First-principles data

formula & space group & theory & result \\
\hline
Pd2GaBr7 & P-1 & r²SCAN+rVV10 & mass density 4.69 g cm⁻³; energy relative to the most stable decomposition products 32 meV/atom; E_coh 2.80 eV/atom \\
Cs1 Lu2 O4 Rb1 & No. 13 & hybrid DFT (HSE06) & enthalpy of formation -2.69 eV/atom \\
Mg2C3 & Pnnm & DFT (r2SCAN) & average volume per atom 12.5 Å³ per atom \\
As1 Mn1 N1 Th1 & No. 129 & DFT (r2SCAN) & mass density 8.20 g cm⁻³; energy relative to the most stable decomposition products -181 meV/atom; E_coh 5.64 eV/atom \\